[PBE] ordered CGe0.5Si2.5(010) surface [Cm], 7.1 Å film: average nearest-neighbor distance ⟨dNN⟩ = 1.893 Å, slab thickness d between the centres of the outermost atoms = 5.962 Å, shortest interatomic contact = 1.536 Å
[SevenNet-l3i5+D3(BJ) (machine-learned potential)] Ca2As(100) surface [I4/mmm], 9.2 Å film: surface energy γ = 0.5 J/m^2
[PBE+D3] SnGe2N4 [P21/m], (010) surface, 8.1 Å film: CBM depth below vacuum = 5.7 eV
[PBE] ordered Zr0.5Ti0.5Si [Pmn2_1]: cell volume per atom = 16 Å^3/atom
[LDA] Ge2SbAuTe5(11-20) surface [P3m1], 6.3 Å film: electron work function = 4.6 eV
[PET-MAD-S 1.6 (machine-learned potential)] LiSbSe2 [Cm]: cell volume per atom = 24 Å^3/atom
[PBEsol] TaNb2V3N6 [P-6]: computed electronic band gap = 0.0 eV
[HSEsol] ZrSnSe4 [P-3m1], neutral vacancy on the tin sublattice, 24-atom cell: computed widest band gap in the vicinity of the Fermi level = 0.601 eV, computed gap between the highest occupied and lowest unoccupied levels = 0.601 eV